Simulation summary

[PBEsol] In₄P₂AsSb (Pmm2) (remark: doubtful): Hill shear modulus = 26.56 GPa, VRH-averaged elastic modulus E = 68.88 GPa, Poisson's ratio (Hill) = 0.296, empirical Vickers hardness estimate = 4.011 GPa, polycrystalline longitudinal sound velocity = 4.171 km/s, polycrystalline transverse sound velocity = 2.243 km/s